First-principles data

formula & space group & case & method & remark & result \\
\hline
Al5W & P6322 & jump of one host Al atom into a neighboring Al vacancy, 2.74 Å jump with fractional vector 0, -0.33, 0.25, from the 2d Al site to the 6g Al site & LAK + a wind-force scattering model & the same calculation in r2SCAN missed its lab check; the calculated sign isn't robust; its sign is often wrong in transition metals & electron-wind coefficient K, the wind's effective charge times the resistivity (negative if pushed along the electron flow) (current along the jump) 0.000 μΩ cm \\
Hf$_{0.5}$Zr$_{0.5}$O$_{2}$ with the monoclinic P21/c structure and 9.38% cationic substitution by Ge & - & 0 GPa, Zr$_{15}$Hf$_{14}$Ge$_{3}$O$_{64}$ quasirandom supercell, single configuration & HSE06 on r²SCAN+rVV10 geometries & not checked against measurements & calculated band gap (counting any defect levels) 5.39 eV \\
Al/Ni-terminated (110) face of NiAl with one gallium atom substituted at a top-layer aluminum site & - & - & r²SCAN+rVV10 on rescaled rev-vdW-DF2 geometries & the same calculation in rev-vdW-DF2 missed its lab check on pure metals & substitution energy (Ga taken from gaseous GaH3 minus 3/2 H2, Al returned to solid Al) -1.34 eV; segregation energy (from the like site 4.2 Å deep, negative if this site is favored) -0.35 eV \\
a free-standing (-111) film of 5 cation layers cut from monoclinic (P21/c) HfO2 & - & at +1.5% biaxial strain, bare & r²SCAN+rVV10 & not checked against measurements & mean bond length in cation layer 1 (counted from the surface, mean of both faces) 2.118 Å; mean bond length in cation layer 2 (counted from the surface, mean of both faces) 2.135 Å; mean bond length in cation layer 3 (counted from the surface, mean of both faces) 2.134 Å \\